Task: estimate the AMSET without the carriers' screening of phonons (r²SCAN's bands fitted to HSE06's, with spin-orbit coupling) result for Ga4SnSb2Te in I-4 (temperature: 600, bands: hse06, carriers: electrons, doping: 19).
Answer: 1/τ_POP (electrons, pure crystal, 600 K) 11.4 per ps

Task: estimate the r²SCAN result for stannite Cu2CdSiTe4 in I-42m (temperature: 600, carriers: electrons, doping: 19).
Answer: 1/τ_POP (electrons, pure crystal, 600 K) 31.9 per ps, electron deformation potential 4.7 eV, electronic dielectric constant supplied to AMSET 10.8, static permittivity entered in the AMSET transport calculation 12.7, ħω_po 19 meV and longitudinal modulus used as AMSET input 85 GPa

Q: What does r²SCAN give for AgCuCdSiTe4 in I-4 (temperature: 600, carriers: electrons, doping: 19)?
A: The 1/τ_POP (electrons, pure crystal, 600 K) is 32.0 per ps, the n-type power factor anisotropy at 600 K (AMSET, best-axis peak over worst-axis value at the same doping) is 1.7, the electron deformation potential is 5.3 eV, the electronic dielectric constant supplied to AMSET is 10.3, the static permittivity entered in the AMSET transport calculation is 12.6 and the ħω_po is 18 meV.